Computed values

crystal  case  functional  remark  ⁷¹Ga quadrupole coupling C_Q (eQV_zz/h) [MHz]  quadrupolar asymmetry parameter η_Q
amorphous InGaZnO4 of low density (5.53 g/cm³)  Ga atom (neighbours O at 1.82, 1.84, 1.85 and 1.99 Å; nearest metal Zn at 3.13 Å; 2.27 Å from the defect) at an O vacancy (charge +2; the missing O was bonded to 1 Ga and 2 Zn; nearest metals Zn at 2.2 Å, Ga at 2.3 Å, Zn at 2.5 Å, Zn at 3.1 Å and Ga at 3.7 Å)  LAK on r²SCAN geometries  such values missed their lab check; a learned potential made the glass  29.5  0.49